DFT results

PBEsol predicts that β-Si$_{3}$N$_{4}$ (ε_[0001] = -1%, uniaxial) has a strain energy of 1.686 meV/atom and a uniaxial stress (+ tensile, − compressive) of -5.038 GPa.

SevenNet-l3i5+D3(BJ) (machine-learned potential) gives trigonal LuLaO$_{3}$ in #156 (ε_[0001] = +1.6%, uniaxial) a strain energy of 1.257 meV/atom and a uniaxial stress (+ tensile, − compressive) of 1.754 GPa.